r2SCAN+rVV10 gives an In atom (in CH4InO; bonded to O and C, and to 2 O of the surface) of the adsorbed product of the step O-InMe2* + H2O → O-InMe(OH)* + CH4 (earlier: InMe3 binds at O-H and loses Me as CH4) on hydroxylated bixbyite In2O3(111) surface with 3.4 bridging OH groups per nm² (coverage = 0.56/nm2) (remark: the product may have lower forms) a bond length d(In-O) of 2.07 Å, a bond length d(In-C) of 2.14 Å, a shortest In–O bond length to the surface of 2.07 Å, an In-O bond length to surface (max) of 2.15 Å and a perpendicular height above the outermost heavy atom of the adsorbate-free substrate of 1.6 Å.